Simulation summary

Within rev-vdW-DF2, SnTe2 [P-3m1] is found to have a volume of 33 Å³ per atom.
Within vdW-DF2, a sheet of HfPtSe3Te [Cm] (2 layers) is found to have a density of states within about 0.2 eV of the Fermi level of 0.154 states/eV per atom.
Experiment gives CoPt3 (Cu3Au type, Pm-3m) an ordered moment of 1.64 μB (for Co, atomically ordered). Within vdW-DF, CoPt3 [Pmmm] is found to have a density of states within about 0.2 eV of the Fermi level of 1.189 states/eV per atom, a mean Fermi velocity of 3.296 10⁵ m/s, a spin polarisation near the Fermi level of -26.51 % and a largest spin moment on one atom of 1.957 μB.
Within BEEF-vdW, Ti2Fe3Pt4 [C2/m] is found to have a density of states within about 0.2 eV of the Fermi level of 0.801 states/eV per atom, a spin polarisation near the Fermi level of -22.72 % and a largest spin moment on one atom of 2.628 μB.
A P-on-Te substitution (P_Te) in Ir2AuTe4 [Fd-3m] (1 in every 32 substituted) was studied in HSE06, where its density of states within about 0.4 eV of the Fermi level equals 0.311 states/eV per atom.
1T-zirconium disulfide was studied in rVV10, where its volume equals 23 Å³ per atom.
Within PBEsol, a neutral native Zn interstitial (Zn_i) in La6RhZn2 [P-62m] (27-atom cell, μ_i = μ_i(pure element)) is found to have a defect formation energy of -0.4 eV.
Pb2CGe [R3m] was studied in PET-MAD-S 1.6 (machine-learned potential), where its lowest optical phonon at the zone centre (negative if imaginary) equals 41.42 cm⁻¹.